Simulation summary

According to DFT-r2SCAN, a (11-20) slab of CdGa2HfO6 (space group P-3m1, no. 164) (slab thickness = 6.8 Å) has an ionization energy of 5.88 eV.
According to DFT (LDA), the point defect v_Mn^{0} in MnNi2Al4 (space group R-3m, no. 166) (28 atoms per supercell) has an average DOS within approximately ±0.4 eV of the Fermi level of 0.498 states/eV per atom, a spin polarization around the Fermi energy of -35.03 %, a total magnetization of the cell of 5.625 Bohr magnetons and a largest atomic spin magnetic moment of 1.908 Bohr magnetons.
At the DFT-PBEsol level, CuSeO4 (space group C2/c, no. 15) shows a calculated HOMO-LUMO gap of 0.609 eV.
According to DFT-r2SCAN, the point defect v_Ta^{0} (next to 2 Mo, 6 Ta and 6 W) in Ta5W5Mo2 (space group C2/m, no. 12) (36 atoms per supercell) has a max. displacement of host atoms of 0.109 Å.
According to DFT-PBEsol, a (10-10) thin film of Zr8NO2 (thickness ≈ 12 Å, indices referred to the ordered cell, Se substituted for the outermost O) has an average DOS within approximately ±0.2 eV of the Fermi level of 0.987 states/eV per atom.
According to MACE-MPA-0 (machine-learned potential), a (010) slab of Sc4CP2 (space group Pbam, no. 55) (slab thickness = 5.2 Å) has a surface energy σ of 1.49 J/m^2.
According to HISS, a (010) slab of RuNi5 (space group Pmmn, no. 59) (slab thickness = 11.2 Å) has a calculated Eg of 0.00 eV.
According to DFT-PBEsol, VSnS4 (space group Imma, no. 74) has a compression modulus of 39 GPa.
According to BLYP, the (100) surface of RuRhNi2 (space group I-4m2) (3.6 Å film) (remark: doubtful: it includes the strain energy of another functional's geometry) has a surface energy σ of 1.97 J/m^2.
At the r2SCAN+D3(BJ) level, Ga6PSb5 (space group P3m1, no. 156) shows a calculated HOMO-LUMO gap of 0.000 eV.
According to DFT-HSE06, K4ZnSb2 (space group R-3m, no. 166) (remark: doubtful) has a hole conductivity effective mass (directional harmonic mean) of 1.530 m_e.
According to PBEsol+DMFT, Ba3NiO4 (space group R-3c, no. 167) has a largest screened d-shell local moment in the paramagnetic phase of 1.877 Bohr magnetons and a maximum equal-time d-shell moment of 1.922 Bohr magnetons.
According to r2SCAN+rVV10, InGa3Al2N6 (space group P31m) has a hole conductivity effective mass (directional harmonic mean) of 0.530 m_e.
At the r2SCAN+D3(BJ) level, a freestanding sheet of Bi3Sb3S2Te7 (space group P1, no. 1) (1 ML) (remark: doubtful) shows an electron affinity χ of 4.14 eV.
At the DFT-r2SCAN level, the point defect Ga_Zn in ZnSiO3 (space group R3m, no. 160) (site fraction 1/7) shows a lattice constant a of 3.115 Å, a unit-cell edge length c of 16.64 Å, an average nearest-neighbor distance at the 6-coordinate dopant site of 1.995 Å and a relative change in volume per atom of -0.750 %.
According to DFT-HSE06, the (11-20) surface of Pd2CuIn (space group P3m1) (8.7 Å film) (remark: doubtful: it includes the strain energy of another functional's geometry) has a surface energy σ of 0.47 J/m^2.
At the DFT-PBEsol level, the point defect v_Au^{0} (13-fold site) in Au4Ag3Al (space group P4/mmm, no. 123) (32-atom supercell, referenced to the pure elements) shows an E_form of 0.81 eV.
According to r2SCAN+SOC, RuCu2Al3 (space group P4/mmm) (remark: doubtful) has an average DOS within approximately ±0.4 eV of the Fermi level of 0.210 states/eV per atom.
At the HSE12 level, a (001) slab of GaP (space group P42/mnm, no. 136) (slab thickness = 7.7 Å) shows an ionization energy of 6.12 eV. Experimentally, GaP (F-43m) has an ionisation energy of 5.86 eV.
At the DFT-PBEsol level, a (110) slab of RuIr3 (space group P4/mmm, no. 123) (slab thickness = 3.8 Å) shows an average DOS within approximately ±0.2 eV of the Fermi level of 1.726 states/eV per atom.
At the DFT-HSE06 level, O substituting for N (site 4 of 4) in Ti5Ta3N4 (space group P4mm) (1 in 16) (remark: doubtful: it includes the strain energy of another functional's geometry) shows an energy of substitution of -1.03 eV.
At the DFT-r2SCAN level, a (001) slab of Ta3GeSi5 (space group C2, no. 5) (slab thickness = 13.2 Å) shows a work function Φ of 4.36 eV.
At the DFT-PBEsol level, the (101) surface of Sc2As (space group P4/nmm) (13.9 Å film) shows an average DOS within approximately ±0.2 eV of the Fermi level of 1.167 states/eV per atom.
According to DFT-HSE06, Li2BaCaP2 (space group P-3m1, no. 164) has a volume of 21.9 Å³ per atom.
At the DFT-PBEsol level, the point defect v_Si^{0} in BaSi (space group Pnma, no. 62) (32 atoms per supercell) shows an average DOS within approximately ±0.4 eV of the Fermi level of 0.515 states/eV per atom.
According to DFT-HSE06, Li11PbNb4O16 (space group P2) has a calculated HOMO-LUMO gap of 1.877 eV and a largest atomic spin magnetic moment of 0.512 Bohr magnetons.
At the r2SCAN+SOC level, a (110) slab of HfTiMnRh (space group P4mm, no. 99) (slab thickness = 4.4 Å) (remark: doubtful) shows an average DOS within approximately ±0.2 eV of the Fermi level of 1.018 states/eV per atom, a largest atomic spin magnetic moment of 3.222 Bohr magnetons and a largest absolute orbital contribution to an atom's magnetic moment of 0.031 Bohr magnetons.
According to DFT (LDA), Sc substituting for Ca in CaGe3S4 (space group Pm) (1 in 4) has a calculated maximum gap around the Fermi energy of 0.688 eV and a calculated HOMO-LUMO gap of 0.000 eV.
At the HSE06+D3(BJ) level, the point defect Ge_Ta (13-fold site) in Ta2Se (space group P4/nmm, no. 129) (doped with 12.5% germanium) shows an average DOS within approximately ±0.4 eV of the Fermi level of 0.375 states/eV per atom.
At the DFT-r2SCAN level, the (100) surface of ZrMn2B2 (space group I4/mmm) (8.4 Å film) shows a work function Φ of 4.14 eV.
At the r2SCAN+SOC level, Hf5TiRh4 (space group P4/mmm, no. 123) (remark: doubtful: it includes the strain energy of another functional's geometry) shows a heat of formation of -0.73 eV atom⁻¹.
According to SevenNet-0 (machine-learned potential), RbKAu2S2 (space group Amm2, no. 38) has a G_VRH of 3.36 GPa, a Young's modulus E in the Hill approximation of 8.99 GPa and a Voigt-Reuss-Hill Poisson ratio ν_VRH of 0.340.